DFT results

Ba1 Ca1 O6 Sn2 (P4/mmm, no. 123); MACE-MPA-0 (machine-learned potential); shear modulus (Hill average): 80.13 GPa; Young's modulus (Hill average): 202.3 GPa; elastic constant C11: 262.8 GPa; elastic constant C12: 87.45 GPa; elastic constant C13: 77.53 GPa; elastic constant C33: 266.6 GPa